Calculated properties

At the r2SCAN level, Gd2FeAl3 (R-3m, rhombohedral) shows a formation energy of -0.41 eV/atom. According to HSE06, Th2PaO6 (P-3m1, trigonal) has a formation energy of -3.93 eV/atom. At the r2SCAN level, Na11O4N (I4/m, tetragonal) shows a formation energy of -0.91 eV/atom. According to r2SCAN, K2NaFeF6 (Fm-3m, cubic) has a formation energy of -2.96 eV/atom. According to r2SCAN, La2Fe3O6(BO3)2 (R-3, rhombohedral) has a formation energy of -2.40 eV/atom. At the r2SCAN level, Li3N4 (I4/mmm, tetragonal) shows a formation energy of -0.23 eV/atom. According to r2SCAN, AgAlF5 (C2/c, monoclinic) has a formation energy of -2.72 eV/atom. According to r²SCAN+rVV10, HgVO3 (P-1) has a formation energy of -1.91 eV/atom. According to r2SCAN, Ti2TaRu4Si (P4/mmm) has a formation energy of -0.76 eV/atom. At the PBE level, AgAuF8 (P-1, triclinic) shows a formation energy of -0.89 eV/atom. At the r2SCAN level, Ta3W5MoAs (P4/nmm, tetragonal) shows a formation energy of -0.16 eV/atom. At the r²SCAN+rVV10 level, tetragonal YNbO4 shows a formation energy of -3.51 eV/atom. According to r²SCAN+D4, GaI3 (I-42m, tetragonal) has a formation energy of -0.53 eV/atom. In the lab, GaI3 (phase not stated) shows a formation enthalpy of -57.2 kcal/mol (298 K). According to r2SCAN, EuB2O3F2 (Pmn21, orthorhombic) has a formation energy of -3.12 eV/atom. At the r2SCAN level, LaNiAsO (P4/nmm, tetragonal) shows a formation energy of -2.05 eV/atom. At the PBE level, Pr2Si4N7 (F-43m, cubic) shows a formation energy of -0.94 eV/atom.